Computed values

According to PBEsol on rescaled r2SCAN geometries, interstitial carbon paired with off-centre substitutional fluorine on the ruthenium site in elemental ruthenium (P6_3/mmc, #194) (96-atom host supercell) (remark: not checked against measurements; may include binding to the vacancy beside F; the interaction reaches far, so further shells and periodic images may matter) has an E_bind for the most energetically favourable geometry found (positive if bound) of 0.859 eV.